Calculated properties

At the PBEsol level, MgCdHg2Se4 [R3m] shows a G_VRH of 14.45 GPa, a polycrystalline Young's modulus (Hill) of 39.56 GPa, a single-crystal elastic constant C11 of 75.61 GPa, a single-crystal elastic constant C12 of 41.62 GPa, a single-crystal elastic constant C13 of 35.57 GPa and a single-crystal elastic constant C33 of 76.57 GPa.
At the SevenNet-0+D3(BJ) (machine-learned potential) level, ordered Mg0.4Zn0.6Se [Imm2] shows a G_VRH of 19.70 GPa, a polycrystalline Young's modulus (Hill) of 52.98 GPa, a Poisson's ratio νH in the Hill approximation of 0.345, a longitudinal acoustic velocity (polycrystalline average) of 4.334 km s⁻¹, an isotropic aggregate VS of 2.109 km s⁻¹ and a Debye temperature from elastic constants of 244.6 K.
According to PET-OMAD-S (machine-learned potential), Cd2Hg2Te3S [P1] has a G_VRH of 12.58 GPa, a polycrystalline Young's modulus (Hill) of 34.46 GPa, a Poisson's ratio νH in the Hill approximation of 0.369, a longitudinal acoustic velocity (polycrystalline average) of 2.994 km s⁻¹, an isotropic aggregate VS of 1.362 km s⁻¹ and a Debye temperature from elastic constants of 144.2 K.
At the SevenNet-l3i5 (machine-learned potential) level, Rb2PdF3I [Amm2] shows a G_VRH of 7.07 GPa, a polycrystalline Young's modulus (Hill) of 18.32 GPa, a Poisson's ratio νH in the Hill approximation of 0.295, a longitudinal acoustic velocity (polycrystalline average) of 2.353 km s⁻¹, an isotropic aggregate VS of 1.268 km s⁻¹ and a Debye temperature from elastic constants of 144.3 K.